{"formula": "AuGaTe₂", "sg": "P1, #1", "xc": "r²SCAN+D3(BJ)", "lattice parameter a [Å]": 4.338, "lattice parameter b [Å]": 7.519, "c-axis length [Å]": 8.193}
{"formula": "(101̄0)-oriented Mn₂Rh₃Sb surface", "sg": "P3̄m1, #164", "case": "7.5 Å film", "xc": "r2SCAN", "net magnetic moment μ [μB/atom]": 1.46}
{"formula": "AgAl₄Co₂", "sg": "R3̄m, #166", "case": "neutral Ag-site vacancy (VAg), 28-atom cell, from the pure elements", "xc": "r2SCAN", "E_f [eV]": 0.59}
{"formula": "beta-Y2Si2O7", "sg": "C2/m", "case": "Ca substituting for Y, 1 in 6", "xc": "PET-OMat-S (machine-learned potential)", "substitution energy [eV]": 3.18}
{"formula": "HfPdSb", "sg": "P6̄2m, #189", "xc": "PBEsol+DMFT", "computed band gap [eV]": 0.00}
{"formula": "PtS₁₀Sn₄", "sg": "P3̄m1, #164", "xc": "r²SCAN+D3(BJ)", "lattice parameter a [Å]": 3.634, "c-axis length [Å]": 28.97}
{"formula": "BaRuY₃", "sg": "P6₃/mmc, #194", "case": "neutral Y-site vacancy (VY), 30-atom cell", "xc": "r²SCAN+D3(BJ)", "DOS near EF (about ±0.4 eV) [states/eV per atom]": 0.926}
{"formula": "(100)-oriented AuSnSrZn₂ surface", "sg": "I4mm, #107", "case": "8.9 Å film", "xc": "r2SCAN", "electron work function [eV]": 3.28}
{"formula": "Ca3WN3", "sg": "P63/m", "xc": "PBEsol", "remark": "without LO-TO splitting", "highest-frequency Γ mode without LO–TO splitting [1/cm]": 803}
{"formula": "(110)-oriented BiFeO₄ surface", "sg": "I4₁md, #109", "case": "9.7 Å film", "xc": "r2SCAN", "ionisation energy [eV]": 6.07}
{"formula": "Al₆Co₃NiRu₂", "sg": "Pmmm, #47", "case": "neutral Al-site vacancy (VAl) (next to 6 Al, 4 Co, 2 Ni and 2 Ru), 24-atom cell", "xc": "HISS", "DOS near EF (about ±0.4 eV) [states/eV per atom]": 0.238}
{"formula": "Co7NiB8", "sg": "Pm", "case": "neutral Co-on-B antisite (site 2 of 8), 32-atom cell", "xc": "PBEsol", "DOS near EF (about ±0.4 eV) [states/eV per atom]": 0.503, "DOS spin polarization near EF [%]": -12.15, "net magnetic moment of the simulation cell (spin only) [μB]": 2.218, "maximum local spin moment [μB]": 0.944}
{"formula": "As₃In₄N", "sg": "P4̄m2, #115", "case": "neutral In-site vacancy (VIn) (next to 4 As), 32-atom cell", "xc": "HSE06", "remark": "doubtful", "net magnetic moment of the simulation cell (spin only) [μB]": 0.000, "maximum local spin moment [μB]": 0.000}
{"formula": "ordered Pb₅MgTe₂.₅Se₃S₀.₅", "sg": "I4mm, #107", "xc": "r2SCAN", "hole effective mass (harmonic mean over directions) [mₑ]": 0.122}
{"formula": "CsN₂V", "sg": "Fd3̄m, #227", "xc": "PBEsol", "remark": "doubtful", "hole effective mass (harmonic mean over directions) [mₑ]": 0.253}
{"formula": "Cu4CoSn2S7", "sg": "C2", "xc": "r2SCAN", "remark": "not the ground state; doubtful: the gap is so narrow that the bands may be inverted", "hole effective mass (harmonic mean over directions) [mₑ]": 0.180}